First-principles data

compound  symmetry  functional  result
Ti2WIn  No. 123  DFT (r2SCAN)  Ti 3d PDOS at EF (states/eV/Ti atom) 0.79; W 5d PDOS at EF (states/eV/W atom) 0.43; In 5s PDOS at EF (states/eV/In atom) 0.008; In 5p PDOS at EF (states/eV/In atom) 0.24
Ca4LaZn5  P4/mmm  DFT (r2SCAN)  Ca 3d PDOS at EF (states/eV/Ca atom) 0.61; La 5d PDOS at EF (states/eV/La atom) 1.29; La 4f PDOS at EF (states/eV/La atom) 0.16; Zn 3d PDOS at EF (states/eV/Zn atom) 0.007
Sr2MgPd3Ge4  No. 115  DFT (r2SCAN)  Sr 4d PDOS at EF (states/eV/Sr atom) 0.41; Pd 4d PDOS at EF (states/eV/Pd atom) 0.32; Ge 4s PDOS at EF (states/eV/Ge atom) 0.064; Ge 4p PDOS at EF (states/eV/Ge atom) 0.61
MgInSn4  P21/c  DFT (r2SCAN)  In 5s PDOS at EF (states/eV/In atom) 0.12; In 5p PDOS at EF (states/eV/In atom) 0.30; Sn 5s PDOS at EF (states/eV/Sn atom) 0.086; Sn 5p PDOS at EF (states/eV/Sn atom) 0.43
TaNbB4  No. 71  DFT (r2SCAN)  Ta 5d PDOS at EF (states/eV/Ta atom) 0.53; Nb 4d PDOS at EF (states/eV/Nb atom) 0.84; B 2p PDOS at EF (states/eV/B atom) 0.12
Pd5Ag2Sb  I4/mmm  DFT (r2SCAN)  Pd 4d PDOS at EF (states/eV/Pd atom) 0.37; Ag 4d PDOS at EF (states/eV/Ag atom) 0.069; Sb 5s PDOS at EF (states/eV/Sb atom) 0.051; Sb 5p PDOS at EF (states/eV/Sb atom) 0.60
V2CoPtH  P4/mmm  DFT (r2SCAN)  V 3d PDOS at EF (states/eV/V atom) 0.76; Co 3d PDOS at EF (states/eV/Co atom) 0.40; Pt 5d PDOS at EF (states/eV/Pt atom) 0.18; H 1s PDOS at EF (states/eV/H atom) 0.004
DyPdGa2  No. 63  DFT (r2SCAN)  Dy 5d PDOS at EF (states/eV/Dy atom) 0.65; Pd 4d PDOS at EF (states/eV/Pd atom) 0.18; Ga 4s PDOS at EF (states/eV/Ga atom) 0.029; Ga 4p PDOS at EF (states/eV/Ga atom) 0.28